monoclinic Nb<sub>3</sub>WS<sub>7</sub>Te (space group No. 6) was studied in r2SCAN+rVV10, where its calculated band gap equals 0.00 eV.

Within DFT-HSE06, triclinic Pd<sub>2</sub>Si<sub>5</sub>GeP<sub>4</sub> (space group No. 1) is found to have a calculated band gap of 0.36 eV.

Within DSH, BaAgAlF6 (space group P312) (at 1.5 GPa) is found to have a calculated band gap of 8.56 eV.

Within vdW-DF2, monoclinic Ta<sub>3</sub>Hf<sub>2</sub>W<sub>3</sub>C<sub>8</sub> (space group No. 10) is found to have a calculated band gap of 0.00 eV.